With mBEEF, we obtain for Ni2NpSi2 (I4/mmm) (biaxial ε_∥ = +2.25%, (110) plane) a calculated band gap of 0.00 eV.